formula  space group  system  method  remark  result
Mg-Ru-Ni-Ga compound MgRuNiGa  F-43m  -  mBEEF  -  density of states within about 0.4 eV of the Fermi level 0.388 states/eV per atom
Sc-Ir-Ga compound Sc3IrGa3  C2/m  -  MS0  -  density of states within about 0.4 eV of the Fermi level 0.641 states/eV per atom
Hf-Ni compound Hf5Ni  P2/m  -  DFT (r2SCAN)  -  density of states within about 0.4 eV of the Fermi level 1.052 states/eV per atom
Rh-Ag-Zn compound Rh2AgZn3  Cmmm  neutral silver vacancy, 24-site supercell  WC  -  density of states within about 0.4 eV of the Fermi level 0.280 states/eV per atom
Fe4AlSi3  P4/mmm  -  HISS  -  density of states within about 0.4 eV of the Fermi level 0.141 states/eV per atom
nickel monosilicide (NiSi)  Pmmn  -  DFT-PBEsol  -  density of states within about 0.4 eV of the Fermi level 0.282 states/eV per atom
Cu2Cr3AsS8  R-3m  neutral arsenic on the chromium site, 28-site supercell  DFT-PBEsol  -  density of states within about 0.4 eV of the Fermi level 0.318 states/eV per atom; spin polarisation near the Fermi level 48.74 %; net spin moment of the cell 11.6 μB; largest spin moment on one atom 2.472 μB
SrRh4P3 (strontium rhodium phosphide)  P4/mmm  -  rVV10  -  density of states within about 0.4 eV of the Fermi level 0.386 states/eV per atom
Ru7Co5  P3m1  Fe substituting for Ru (site 5 of 7), 4.76% Fe  hybrid DFT (HSE06)  not the ground state  density of states within about 0.4 eV of the Fermi level 0.505 states/eV per atom; spin polarisation near the Fermi level 1.05 %; net spin moment of the cell 36.09 μB; largest spin moment on one atom 3.354 μB
Au-Ag-Sn compound Au4AgSn  C2/m  -  WC  -  density of states within about 0.4 eV of the Fermi level 0.275 states/eV per atom
WFe2Ni  P4/mmm  Co substituting for Fe, 1 in 16  DFT-PBEsol  -  density of states within about 0.4 eV of the Fermi level 0.868 states/eV per atom; spin polarisation near the Fermi level -20.65 %; net spin moment of the cell 11.43 μB; largest spin moment on one atom 0.978 μB
La2Ir4InGa3  P-4m2  Pb substituting for In, 1 in 4  optPBE-vdW  -  density of states within about 0.4 eV of the Fermi level 0.498 states/eV per atom